SnSi2 (space group I-4m2), under biaxial strain of +1% in the (001) plane; B3LYP; calculated electronic band gap 1.5 eV
LaCoAgSi2 (space group F222); AM05; calculated electronic band gap 0.0 eV
Hg4STe3 (space group Pmm2); HSE06; calculated electronic band gap 0.0 eV
Ta2O5 (space group Cmmm), under biaxial strain of +0.8% in the (010) plane; DD-RSH-CAM; calculated electronic band gap 4.5 eV; vs experiment: unstrained Ta2O5 (phase not stated): band gap 3.9 eV